Calculated properties

[DFT-HSE06] Si(001)/SiO2/HfO2 structure with lanthanum incorporated in the gate dielectric, O atom (bonded to 2 Si at 1.65 to 1.66 Å with an angle of 134°; 3.3 Å from the defect's centre; 1.3 Å into the amorphous SiO2 from the Si/SiO2 interface at the channel's upper face) at a Si dangling bond (backed by three Si) (charge +1; 1.0 Å into the Si from the Si/SiO2 interface at the channel's upper face) in a stack (remark: one small model of the interface): ground-state intrinsic atomic orbital charge q_IAO of O = -0.88 e
[DFT-HSE06] SiO2 film on the Si(111) substrate, O atom (bonded to 1 H at 0.97 Å and 2 Si at 1.75 to 1.86 Å; bonded to the added H; 1.0 Å into the amorphous SiO2 from the interface) at interstitial H (charge +1; 1.2 Å into the amorphous SiO2 from the interface) in a stack (remark: one small model of the interface; a lower structure may be missing): ground-state intrinsic atomic orbital charge q_IAO of O = -0.74 e